{"compound": "Pb₂SeS", "space_group": "C2/m, No. 12", "method": "HSE06 hybrid DFT", "mean separation ⟨d⟩ between sulfur and its 6 closest neighbors [angstrom]": 3.007}
{"compound": "Sr₅MgSe₅S", "space_group": "Cm, No. 8", "method": "r2SCAN meta-GGA", "mean separation ⟨d⟩ between sulfur and its 6 closest neighbors [angstrom]": 3.008, "mean separation ⟨d⟩ between selenium and its 6 closest neighbors [angstrom]": 3.074}
{"compound": "In₆Sb₂SeS₃", "space_group": "Amm2, No. 38", "method": "r2SCAN meta-GGA", "mean separation ⟨d⟩ between sulfur and its 6 closest neighbors [angstrom]": 2.896}
{"compound": "Ca2Mg4TeS5", "space_group": "C2/m", "method": "DFT (PBEsol)", "mean separation ⟨d⟩ between sulfur and its 6 closest neighbors [angstrom]": 2.715, "mean separation ⟨d⟩ between tellurium and its 6 closest neighbors [angstrom]": 2.834}